Q: What does GGA-PBE give for Ti₃ScN₄ in Pm3̄m?
A: The formation energy is -1.75 eV atom⁻¹.

Task: estimate the MACE-MPA-0+D3(BJ) (machine-learned potential) result for an atomically thin sheet of ordered WSe₁.₅Te₀.₅ in C2/m (1-layer slab).
Answer: formation energy -0.36 eV atom⁻¹